Hf2GeSiO8 (I-4) by DFT (PBE) (remark: doubtful) → hole effective mass (harmonic mean over directions) 1.500 m₀
high quartz (silicon dioxide) by PBE+D3 (remark: doubtful: it includes the strain energy of another functional's geometry) → total energy with respect to the P6422 structure 0.01 meV per atom
TlGaSe2 (I4/mcm) by GW (G0W0 from PBE) → calculated E_g (direct) 1.162 eV
NaCl-type cesium bromide by MACE-MPA-0 (machine-learned potential) → cell volume per atom 49.4 A^3/atom